r²SCAN+rVV10 gives a (01-13) slab of SrCd2Sb2 in P-3m1 a surface energy of 0.63 J/m2.

GGA-PBEsol gives a (211) slab of Fe4Be3Si in I4/mcm a surface energy of 2.73 J/m2.

r²SCAN gives a (110) slab of CrTa17N9 in Cm a surface energy of 3.09 J/m2.

r²SCAN+D4 gives a (21-30) slab of S in P3221 a surface energy of 0.13 J/m2.

r²SCAN gives the (100) surface of FeTaO4 in Pmc21 a surface energy of 0.25 J/m2.

r²SCAN predicts that a (221) slab of V4MnFe3 in P-4m2 has a surface energy of 2.58 J/m2.

r²SCAN gives the (011) surface of YPd4Au7 in P-1 a surface energy of 1.08 J/m2.

GGA-PBEsol predicts that a (10-11) slab of MnFeC in P63mc (nonmagnetic calculation) has a surface energy of 3.36 J/m2.

r²SCAN predicts that the (021) surface of Co9B in Cmcm has a surface energy of 2.71 J/m2.

r²SCAN predicts that a (111) slab of PaOs3B in Pm-3m has a surface energy of 2.54 J/m2.

r²SCAN predicts that a (3-1-21) slab of Fe8Si in R-3 has a surface energy of 2.57 J/m2.

r²SCAN gives a (01-12) slab of Ti5Si in R32 a surface energy of 2.17 J/m2.